First-principles data

* TiV2Nb2Cr2 (C2/m): mBEEF (remark: doubtful: it includes the strain energy of another functional's geometry) mixing enthalpy with respect to C2/m Ti3Nb2Cr2 and C2/m V3Nb2Cr2 -10.96 meV per atom